DFT results

rev-vdW-DF2 gives atomic Ni adsorbed on Ni/Si-terminated NiSi(010) (axes b < a < c) a closest Ni(ads)–Si(surf) contact of 2.17 angstrom and a shortest Ni(adsorbate)–Ni(surface) bond length of 2.37 angstrom.